Computed values

elementary step MoO(OH)* + H* → MoO* + H2O* on Mo(110)
functional: rev-vdW-DF2
remark: the saddle is only one stage's, and another may be higher; DFT didn't follow the whole path
breaking Mo-O bond distance at the TS: 3.47 angstrom
forming O-H bond distance at the TS: 0.99 angstrom
ν‡ (magnitude of the imaginary frequency, fixed slab): 168 cm⁻¹
q_ads(TS), net Bader charge: -0.99 e
ZPE difference between transition state and initial state: 0.07 eV

Ba1 Pt1 Si1 in P213, relaxed using the r2SCAN functional
functional: r²SCAN
ballistic conductance per unit area across the (001) plane: 0.169 ×10¹⁵ S/m²
ballistic conductance per unit area across the (110) plane: 0.177 ×10¹⁵ S/m²
ballistic conductance per unit area across the (111) plane: 0.180 ×10¹⁵ S/m²

Ir(acac)(CO)2 adsorbed on Si-terminated IrSi(011) (axes b < a < c), acac: acetylacetonate
functional: detailed balance with unit sticking on optB88-vdW//rev-vdW-DF2
remark: the same calculation in rev-vdW-DF2 missed its lab check on binding energies
desorption rate constant at 200 °C, log10(k/s⁻¹): -8.8
desorption rate constant at 300 °C, log10(k/s⁻¹): -4.0
desorption rate constant at 400 °C, log10(k/s⁻¹): -0.6

the reaction WOBr3* → WOBr2* + Br* on W(110)
functional: optB88-vdW//rev-vdW-DF2
remark: the same calculation in rev-vdW-DF2 missed its lab check; a bond is so stretched that an adsorbate may be little more than its pieces; the barrier may be too low, as DFT didn't follow the whole path; the path may not begin at the reactant's pose; DFT didn't follow the whole path
ETS − EIS, with the adsorbed reactant as initial state: 0.11 eV

gaseous Zr(NMe2)
functional: ωB97M-V//PBE0-D3(BJ)
remark: a ground state's spin is unsure
multiplicity (2S + 1) of the ground state: 2

amorphous SiO2 surface with 4.1 fluorine atoms per square nanometer, etch step (*O)SiF3 + HCl(g) → *OH + SiClF3(g) (HCl breaking the last Si-O back bond; once the site has reacted with 1 HF), initial d(Si-F) = 1.56, 1.57, 1.57 Å and d(Si-O) = 1.61 Å at the reacting Si, 1.61 Å bond broken, cell area 1.45 nm²
functional: RPBE//r²SCAN+rVV10
remark: not checked against measurements; one patch of a glass that a learned potential made; one site of one small amorphous model; the surface is metastable, as it has a lower form
energy of adsorption before reaction (negative = favourable): 0.02 eV
reaction energy from separated reactants to separated products: -0.15 eV
reaction energy ΔEr (free reactants to adsorbed products, desorption excluded): 0.04 eV
desorption energy E_des of the volatile product: -0.19 eV

AlB2-type ScB2
functional: RPBE//rev-vdW-DF2
remark: not checked against measurements
harmonic formation enthalpy at 298 K: -0.825 eV atom⁻¹

Si2=N• dangling bond near the Si3N4/polar Al0.25Ga0.75N interfaces, 3.3 Å into the amorphous Si3N4 from interface 1, the metal face, (0001), of Al0.25Ga0.75N against Si3N4
functional: TASK
remark: one site in one model; one charge is only metastable; the glass itself may hold the carrier; the same calculation in HSE06 missed its lab check
thermodynamic charge transition level ε(+1/0) referenced to the Al0.25Ga0.75N valence band maximum: -0.43 eV

the gas-phase dissociative electron attachment e⁻ + WO2(NH2) → WO(NH2) + O⁻
functional: B2GP-PLYP-D3(BJ)//ωB97X-D3(BJ)
remark: not checked against measurements
thermodynamic threshold (T = 0 K): 6.30 eV

gaseous Hf(NHtBu)(NMe2)3
functional: PBE0-D3(BJ)
permanent electric dipole moment: 0.28 D
highest occupied molecular orbital (HOMO) energy: -5.72 eV
calculated HOMO-LUMO separation: 5.40 eV
ZPE: 1000.3 kJ mol⁻¹
standard absolute molar entropy, 298 K: 672 J/(mol K)
calculated harmonic wavenumber of the strongest IR absorption band: 2960 cm⁻¹

substitutional Co at a site 4.7 Å below the Al(111) surface
functional: BEEF-vdW on rescaled rev-vdW-DF2 geometries
remark: the same calculation in rev-vdW-DF2 missed its lab check on pure metals; a lower magnetic state may have been missed
E_sub (Co replacing Al, vs. solid Al and FM solid Co): -0.62 eV

(111)-oriented bixbyite In2O3 with a hydroxylated surface (bridging OH: 3.4 nm⁻²), band of the skeletal bend at Si bonded to three C and O (mixed with the skeletal bend at In bonded to six O; the lower in wavenumber of 2 such; one mode per cell) at the reacting site after the step O-H* + SiMe3(NMe2) → O-SiMe3* + HNMe2, lateral cell size 1.8 nm²
functional: r²SCAN+rVV10
remark: such values missed their lab check in r2SCAN+rVV10; noisy force constants; the product may have lower forms; less sure, as it couples to atoms that were held
wave number (harmonic): 306 cm⁻¹
harmonic wavenumber ν̃ of the deuterated analogue (D instead of H): 282 cm⁻¹